Computed values

Formula; Space group; Case; Functional; Remark; Result
B6P5As; #8; S_P (site 4 of 5), 1-in-15 replacement; PBEsol; -; "theoretical widest band gap in the vicinity of the Fermi level 1.057 eV; theoretical energy of the lowest unoccupied state relative to the highest occupied state 0.000 eV"
AlGaInSb3; #44; neutral Ga_In, periodic cell with 30 atoms; PBE; -; "theoretical widest band gap in the vicinity of the Fermi level 0.241 eV; theoretical energy of the lowest unoccupied state relative to the highest occupied state 0.241 eV"
SnPtSe3S; -; sheet; HSE06; doubtful; ionisation energy 6.15 eV
ordered Cd0.375Zn0.625S0.625Se0.375; #8; -; PET-MAD-S 1.6 (machine-learned potential); -; mean atomic volume 22.8 A^3/atom
NaO3Cl; #2; Se_Cl, 1-in-6 replacement; PBEsol; -; "theoretical widest band gap in the vicinity of the Fermi level 4.257 eV; theoretical energy of the lowest unoccupied state relative to the highest occupied state 0.503 eV"
NbTi3N4; #139; (100) face, 8.6 Å thick film; PBE; -; work function φ 2.80 eV
Hg4AuAg3Te4I4; #6; -; PET-OMAD-S (machine-learned potential); -; bulk elastic modulus 18 GPa
TaTiSi4; #38; (010) face, 3.6 Å thick film; PBE; -; N(E) within ~0.2 eV of E_F 0.993 states/eV per atom